Computed values

## LaAu4Ag [F-43m]
DFT-HSE06 results
theoretical band gap: 0.00 eV

## intermetallic Rh₂AlIn [R3̄m, No. 166], 4 + 4 superlattice
DFT-r2SCAN results
density of states within about 0.4 eV of the Fermi energy: 0.386 states/eV per atom

## Al₂SbAs [P6̄m2, No. 187], 3 + 3 superlattice
DFT-PBEsol results
θD^el: 286.9 K

## intermetallic VWNi₈ [Pmmm, No. 47], 1 + 1 superlattice
DFT-r2SCAN results
remark: doubtful: the average over energy may be far from the value at the Fermi level itself, and can even change the other way
density of states within about 0.4 eV of the Fermi energy: 1.346 states/eV per atom

## nickel telluride NiTe, sheet
vdW-DF2 results
density of states within about 0.2 eV of the Fermi energy: 1.100 states/eV per atom

## Y₂Si₃Ge₃ [Amm2, No. 38], 1 + 1 superlattice
PET-OMAD-S (machine-learned potential) results
cell volume per atom: 19.2 Å³/atom

## U₂BiSbTe₂ [P4̄m2, No. 115], 1 + 1 superlattice
MACE-MPA-0 (machine-learned potential) results
cell volume per atom: 29.0 Å³/atom

## intermetallic CaPd₂Al [Pmmn, No. 59]
MACE-MPA-0 (machine-learned potential) results
incompressibility: 44 GPa

## intermetallic Pt₆AlGa [R3̄m, No. 166], 2 + 2 superlattice
DFT-PBEsol results
cell volume per atom: 14.6 Å³/atom

## cobalt manganese gallium silicide Co₄Mn₂GaSi [P4/nmm, No. 129], 2 + 2 superlattice
DFT-PBEsol results
formation enthalpy: -0.38 eV per atom

## barium tantalum oxide BaTaO₃ [Pm3̄m, No. 221]
RPA@r2SCAN results
formation enthalpy: -3.11 eV per atom

## cesium rubidium magnesium antimonide CsRbMg₂Sb₂ [P4mm, No. 99]
DFT-r2SCAN results
direction-averaged hole mass mh (harmonic mean): 0.529 mₑ
Hill-averaged shear modulus GH: 12.20 GPa
Hill Young's modulus EH: 30.39 GPa
C11: 50.39 GPa
C12: 6.74 GPa
C13: 11.47 GPa